Computed values

## Al<sub>2</sub>Cd<sub>5</sub>ZnPt<sub>8</sub> (Amm2)
DFT (LDA) results
DOS near E<sub>F</sub> (about ±0.4 eV): 0.256 states/eV per atom

## NiDy₂BaO₅ (Immm)
TM results
calculated bandgap energy: 0.00 eV

## SnZrMg(100) slab (P4/nmm), slab thickness = 10.2 Å
DFT-r2SCAN results
vacuum work function: 3.84 eV

## SnGeSTe (Pm), nanosheet, number of layers: 1
r2SCAN+rVV10 results
ΔE<sub>f</sub>: -0.18 eV/atom

## TiSSe, nanosheet
DFT (LDA) results
calculated gap between the highest occupied and lowest unoccupied levels: 0.000 eV

## AgInGeS₄ (I4̄, No. 82), Se_S, 1 of 20 replaced
MACE-MPA-0 (machine-learned potential) results
energy of substitution: 0.09 eV

## Heusler SnRu<sub>2</sub>Mn(110) slab, slab thickness = 4.3 Å
DFT-PBEsol results
remark: not the ground state
calculated bandgap energy: 0.00 eV

## RuAg2Zn5 (Fmmm)
HSE12 results
remark: doubtful
DOS near E<sub>F</sub> (about ±0.4 eV): 0.247 states/eV per atom

## GaAl2N2As (P3m1), Zn substituting for Al (site 3 of 4), 1 in 16
rMS-RPBEl results
DOS near E<sub>F</sub> (about ±0.4 eV): 0.081 states/eV per atom

## ZnAuRh<sub>2</sub>Ba<sub>4</sub>(11-20) slab (P-6m2), slab thickness = 9.0 Å
PET-OMat-S (machine-learned potential) results
surface energy σ: 0.38 J m⁻²

## Bi<sub>2</sub>Ag<sub>3</sub>K<sub>2</sub>Fr (R-3m)
PET-MAD-S 1.6 (machine-learned potential) results
Hill-averaged shear modulus G<sub>H</sub>: 10.40 GPa
VRH Young's modulus: 26.22 GPa
C<sub>11</sub>: 30.12 GPa
C<sub>12</sub>: 12.13 GPa
C<sub>13</sub>: 12.55 GPa
C<sub>33</sub>: 29.87 GPa

## Ir<sub>2</sub>CaGe<sub>2</sub> (I4/mmm)
r2SCAN+SOC results
DOS near E<sub>F</sub> (about ±0.4 eV): 0.285 states/eV per atom